We ran r2SCAN+rVV10 on Ba4InN2 (C2/m) and found that its magnetic moment per atom is 0.00 μ_B/atom.
When Hf₄V₂O (Fd3̄m) is calculated with DFT (r2SCAN), the magnetic moment per atom is 0.00 μ_B/atom.
When Al₂(B₃O₇)(OH) (Pnma) is calculated with DFT (r2SCAN), the magnetic moment per atom is 0.00 μ_B/atom.
When PtCu₆Ga (Fm3̄m) is calculated with DFT (r2SCAN), the magnetic moment per atom is 0.00 μ_B/atom.
We ran r2SCAN+rVV10 on TlYMgS3 (Cmcm) and found that its magnetic moment per atom is 0.00 μ_B/atom.
When MoRe₃Te₂Se₄S₂ (P1) is calculated with DFT (r2SCAN), the magnetic moment per atom is 0.00 μ_B/atom.
We ran DFT (r2SCAN) on CsAg (P2₁3) and found that its magnetic moment per atom is 0.00 μ_B/atom.
We ran DFT (r2SCAN) on Ca₂NiSi₃ (C222₁) and found that its magnetic moment per atom is 0.00 μ_B/atom.
We ran r2SCAN+rVV10 on Ba₃AgS₂ (Cmcm) and found that its magnetic moment per atom is 0.00 μ_B/atom.
We ran DFT (r2SCAN) on HfGe2 (Amm2) and found that its magnetic moment per atom is 0.00 μ_B/atom.
When YZrGa₄ (I4̄m2) is calculated with DFT (r2SCAN), the magnetic moment per atom is 0.00 μ_B/atom.
When Ca5Ag4Mg5F24 (P21/c) is calculated with r2SCAN+rVV10, the magnetic moment per atom is 0.00 μ_B/atom.
We ran DFT (r2SCAN) on Hf₂TaW₃ (P6₃/mmc) and found that its magnetic moment per atom is 0.00 μ_B/atom.
When La₃Ir₂ (R3̄m) is calculated with DFT (r2SCAN), the magnetic moment per atom is 0.00 μ_B/atom.
When CdZn₂O₃ (Cmc2₁) is calculated with hybrid DFT (HSE06), the magnetic moment per atom is 0.00 μ_B/atom.
When inverse spinel CdIn₂S₄ (Imma) is calculated with r2SCANh, the magnetic moment per atom is 0.00 μ_B/atom.
When AlPO₄ (R3̄) is calculated with r2SCAN+rVV10, the magnetic moment per atom is 0.00 μ_B/atom.
When CuAu (I41/amd) is calculated with DFT (r2SCAN), the magnetic moment per atom is 0.00 μ_B/atom.
When Sn3Ge19Si4 (R3) is calculated with r2SCAN+rVV10, the magnetic moment per atom is 0.00 μ_B/atom.
When W₂Pb (I4/mmm) is calculated with DFT (r2SCAN), the magnetic moment per atom is 0.00 μ_B/atom.
When rock-salt ThC (Fm-3m) is calculated with DFT-PBEsol, the magnetic moment per atom is 0.00 μ_B/atom.
When Sr₄PtO₆ (R3̄c) is calculated with DFT (r2SCAN), the magnetic moment per atom is 0.00 μ_B/atom.
We ran DFT (r2SCAN) on LiRuAl₂ (Fm3̄m) and found that its magnetic moment per atom is 0.00 μ_B/atom.
When NaPd2Pt6Si6 (Cmm2) is calculated with DFT (r2SCAN), the magnetic moment per atom is 0.00 μ_B/atom.
We ran DFT (r2SCAN) on Li7NbO6 (R3) and found that its magnetic moment per atom is 0.00 μ_B/atom.
We ran r2SCAN+rVV10 on Ba₂Ga₆Sn₉Sb₂ (F4̄3m) and found that its magnetic moment per atom is 0.00 μ_B/atom.
We ran hybrid DFT (HSE06) on Ca2Al2Sn2O9 (Pbcn) and found that its magnetic moment per atom is 0.00 μ_B/atom.
We ran r2SCAN+rVV10 on ScGaTeO₆ (P4₂nm) and found that its magnetic moment per atom is 0.00 μ_B/atom.
We ran r2SCAN+U on Y₂MnV₂Si₃O₁₂ (I4₁/acd) and found that its magnetic moment per atom is 0.00 μ_B/atom.
We ran DFT (r2SCAN) on Ti2Ta18Hg3Cd (P4mm) and found that its magnetic moment per atom is 0.00 μ_B/atom.
We ran DFT (r2SCAN) on Li₁₈Cd₁₁Sn₁₀S₃₈ (P1) and found that its magnetic moment per atom is 0.00 μ_B/atom.
We ran DFT (r2SCAN) on Hf₂TaC₂Te (P6₃/mmc) and found that its magnetic moment per atom is 0.00 μ_B/atom.